Simulation summary

2H-chromium disulfide, +5.4% shear strain between [11-20] and [0001] by HSE06+D3 (remark: without LO-TO splitting) => highest-frequency Γ mode without LO–TO splitting 555 1/cm
tetragonal intermetallic MgAgZn2 (I4/mmm) by HSE06 hybrid DFT (remark: without LO-TO splitting) => highest-frequency Γ mode without LO–TO splitting 241 1/cm
tetragonal YCuOTe (P4/nmm), at 5 GPa by Hartree-Fock (remark: without LO-TO splitting) => highest-frequency Γ mode without LO–TO splitting 518 1/cm
cubic indium monotelluride (InTe) (Fm-3m) by DFT (PBEsol) (remark: without LO-TO splitting) => highest-frequency Γ mode without LO–TO splitting 90 1/cm
rhombohedral B4PAsSb2 (R3m), -0.5% uniaxial strain along [11-20] by PET-OMAD-S+D3(BJ) (machine-learned potential) (remark: without LO-TO splitting) => highest-frequency Γ mode without LO–TO splitting 776 1/cm
tetragonal intermetallic RhPt4Al5 (P4/mmm) by DFT (PBEsol) (remark: without LO-TO splitting) => highest-frequency Γ mode without LO–TO splitting 350 1/cm
HgRhF6 (R-3) by SevenNet-l3i5 (machine-learned potential) (remark: without LO-TO splitting) => highest-frequency Γ mode without LO–TO splitting 548 1/cm
tetragonal Sr2MnTeO6 (I4/m) by r2SCAN meta-GGA (remark: not the ground state; without LO-TO splitting) => highest-frequency Γ mode without LO–TO splitting 682 1/cm